{"compound": "tetragonal barium platinum iridium germanide (BaPtIrGe2)", "space_group": "No. 119", "method": "MS1", "DOS within ~0.4 eV of E_F [states/eV per atom]": 0.414}
{"compound": "TaNi2Al2Ge", "space_group": "I4/mmm", "method": "HSE06", "remark": "doubtful: the cell and its end members may not have kept one structure", "mixing energy relative to TaNi2Al3 and TaNi2Ge3 in the P4/mmm structure [meV/atom]": -65.99}
{"compound": "tetragonal nickel zirconium germanide (Ni2ZrGe2)", "space_group": "No. 129", "system": "(1 0 0) face, 3.8 Å thin film", "method": "r²SCAN", "average nearest-neighbour interatomic distance [Å]": 2.363, "film thickness (nucleus to nucleus) [Å]": 2.733, "min. internuclear distance [Å]": 2.271}
{"compound": "monoclinic Ni3Sb2As2(0 1 0) slab", "space_group": "No. 14", "system": "9.5 Å thin film", "method": "r²SCAN", "average nearest-neighbour interatomic distance [Å]": 2.372, "film thickness (nucleus to nucleus) [Å]": 8.312, "min. internuclear distance [Å]": 2.279}
{"compound": "tetragonal tantalum niobium carbide (TaNbC2)", "space_group": "No. 141", "system": "(1 0 1) face, 11.9 Å thin film", "method": "PBEsol", "DOS within ~0.2 eV of E_F [states/eV per atom]": 0.318}
{"compound": "Li2NbVSe4", "space_group": "P-6m2", "method": "SevenNet-0 (machine-learned potential)", "ΔE_f [eV/atom]": -0.98}
{"compound": "hexagonal Sc-Fe-Al compound Sc2Fe3Al(10-10) slab", "space_group": "No. 194", "system": "4.3 Å thin film", "method": "r²SCAN", "magnetic moment per atom [Bohr magnetons per atom]": 1.00}
{"compound": "tetragonal magnesium zinc oxide (Mg7ZnO8)", "space_group": "No. 123", "method": "OFR2", "calculated largest gap near E_F [eV]": 3.066, "calculated ε(lowest unoccupied) − ε(highest occupied) [eV]": 3.066}